substrate-free single-layer h-BN, recoil ejection of N from the surface, one trajectory, outermost N atom with 3 N-B bonds to the surface given 20.71 eV at 25° from the outward surface normal, random unshadowed azimuth, cell area 4.06 nm², T = 0 K | r2SCAN molecular dynamics | PE gain (t = 39.62 fs): 14.61 eV | PE gain (t = 49.08 fs): 14.38 eV
reconstructed variant of F-bearing amorphous SiO2, one impact of a neutral 25 eV Kr atom, incidence along the surface normal, impact parameter 0.56 Å with respect to F at 1.4 Å depth and 0.92 Å with respect to Si at 2.3 Å depth, surface temperature 0 K, depth counted downward from the top host atom | r2SCAN molecular dynamics (remark: the total energy wasn't well conserved; one trajectory, not a mean; a learned potential made the glass) | PE gain (t = 1.3 fs): -0.02 eV | PE gain (t = 9.8 fs): 0.13 eV | PE gain (t = 18.5 fs): 1.72 eV | PE gain (t = 28 fs): 5.81 eV | PE gain (t = 41.2 fs): 5.75 eV | PE gain (t = 57.6 fs): 9.49 eV
bare p(2×2) buckled-dimer (100) surface of germanium modified by adding 1.6 HF per square nanometer, recoil ejection of GeF from the surface, single trajectory, recoil energy 6.676 eV, whole GeF group kicked along the outward surface normal, 3 Ge–Ge bonds to the surface, group's Ge atom 1.68 Å below the topmost atom, 1.28 nm² cell, 0 K | r2SCAN molecular dynamics | PE gain (t = 145.3 fs): 4.74 eV | PE gain (t = 179.8 fs): 5.10 eV | PE gain (t = 220.3 fs): 5.29 eV
clean MgO(100) surface, one impact of a neutral 50 eV Ar atom, perpendicular impact aimed 1.09 Å off a top O and 1.11 Å off a top Mg, slab held at 0 K, depths counted downward from the highest host atom, negative above it | r2SCAN molecular dynamics (remark: the total energy wasn't well conserved; one trajectory, not a mean) | PE gain (t = 0.8 fs): -0.04 eV | PE gain (t = 5 fs): -0.04 eV | PE gain (t = 9.2 fs): 0.17 eV | PE gain (t = 13.4 fs): 1.76 eV | PE gain (t = 17.8 fs): 9.70 eV | PE gain (t = 21.9 fs): 19.43 eV
clean TiN(100) surface, one impact of a neutral 25 eV H atom, 0° incidence (along the surface normal), flight line 1.08 Å from N at the top and 1.12 Å from Ti 0.2 Å beneath the top, slab temperature 0 K, depth = distance below the highest host atom, negative if above | r2SCAN molecular dynamics (remark: the total energy wasn't well conserved; one trajectory, not a mean; leaves out the loss to the electrons, which may be larger) | PE gain (t = 0.1 fs): -0.49 eV | PE gain (t = 1 fs): -0.84 eV | PE gain (t = 1.9 fs): -0.90 eV | PE gain (t = 2.8 fs): 0.42 eV | PE gain (t = 3.8 fs): 4.01 eV | PE gain (t = 4.8 fs): 2.01 eV
Br/Si(100)-(2×1) (two Br per dimer, one on each atom), one impact of a neutral 25 eV Kr atom, perpendicular incidence, path 0.93 Å from Br lying 2.1 Å above the top and 0.70 Å from Si lying at the top itself, slab temperature 0 K, depths referenced to the highest host atom, positive downward | r2SCAN molecular dynamics (remark: one trajectory, not a mean) | PE gain (t = 69.5 fs): 3.41 eV | PE gain (t = 106.9 fs): 11.29 eV | PE gain (t = 190.9 fs): 15.25 eV | PE gain (t = 307.9 fs): 14.30 eV | PE gain (t = 373.9 fs): 12.11 eV | PE gain (t = 415.9 fs): 10.18 eV
molybdenum (110) (clean starting surface, added fluorine coverage 7.2 nm⁻²), recoil ejection of MoF from the surface, MoF incl. shared ligands, outward surface-normal recoil of 9.206 eV (one trajectory), 10 Mo-Mo, 1 Mo-F, 2 F-Mo surface bonds, Mo 1.40 Å below the top atom, 0.84 nm² cell, 0 K | r2SCAN molecular dynamics | PE gain (t = 14.59 fs): 1.50 eV | PE gain (t = 30.01 fs): 3.04 eV | PE gain (t = 47.19 fs): 4.21 eV | PE gain (t = 65.82 fs): 5.13 eV | PE gain (t = 90.7 fs): 6.40 eV | PE gain (t = 120.12 fs): 6.93 eV
tungsten (110) (clean starting surface, added oxygen coverage 4.7 nm⁻²), recoil ejection of WO from the surface, WO incl. shared ligands, outward surface-normal recoil of 16.07 eV (one trajectory), 10 W-W, 1 W-O, 2 O-W surface bonds, W 1.15 Å below the top atom, 0.85 nm² cell, 0 K | r2SCAN molecular dynamics | PE gain (t = 133.54 fs): 11.57 eV | PE gain (t = 166.64 fs): 12.72 eV | PE gain (t = 207.06 fs): 11.79 eV
free sheet of graphene, recoil ejection of C from the surface, kick 25° from the outward normal at a random open azimuth to the C atom, which has 3 C-C bonds to the surface and is outermost, 3.91 nm² cell at 0 K, one trajectory after a recoil of 22.07 eV | r2SCAN molecular dynamics | PE gain (t = 35.94 fs): 17.31 eV | PE gain (t = 44.63 fs): 17.28 eV
restructured amorphous Si3N4 with fluorine and NH, one impact of a neutral 50 eV Ar atom, incident at 55° from the normal, on a line that passes 0.90 Å from H 0.7 Å above the top and 0.89 Å from N at the top, slab at 0 K, depths below the host's highest atom, negative above it | r2SCAN molecular dynamics (remark: one trajectory, not a mean; a learned potential made the glass) | PE gain (t = 213.7 fs): 17.80 eV | PE gain (t = 294.7 fs): 15.58 eV
aluminum (110) (clean starting surface, added bromine coverage 4.4 nm⁻²), recoil ejection of AlBr from the surface, single trajectory, recoil energy 3.15 eV, whole AlBr group kicked along the outward surface normal, 7 Al–Al bonds to the surface, group's Al atom 2.31 Å below the topmost atom, 0.90 nm² cell, 0 K | r2SCAN molecular dynamics | PE gain (t = 23.21 fs): 0.33 eV | PE gain (t = 46.58 fs): 0.90 eV | PE gain (t = 73.85 fs): 1.48 eV | PE gain (t = 105.02 fs): 1.90 eV | PE gain (t = 147.87 fs): 2.35 eV | PE gain (t = 202.41 fs): 2.66 eV
copper (111) (clean starting surface, added fluorine coverage 4.6 nm⁻²), recoil ejection of Cu from the surface, outward normal kick of 5.57 eV, Cu site with 9 Cu-Cu and 1 Cu-F bonds to the surface, 1.45 Å down from the uppermost atom, 0.66 nm² surface cell at 0 K, one trajectory | r2SCAN molecular dynamics (remark: may be off, as the trajectory didn't conserve energy well) | PE gain (t = 14.14 fs): 0.51 eV | PE gain (t = 26.02 fs): 0.85 eV | PE gain (t = 41.41 fs): 1.58 eV | PE gain (t = 58.52 fs): 2.70 eV | PE gain (t = 77.91 fs): 3.44 eV | PE gain (t = 100.79 fs): 4.23 eV